Calculated properties

formula & space group & method & nearest-neighbour Zr–Zn distance [angstrom] & nearest-neighbour Mg–Zr distance [angstrom] \\
\hline
MgZn$_5$Zr$_6$ & #71 & r²SCAN & 2.85 & 2.94 \\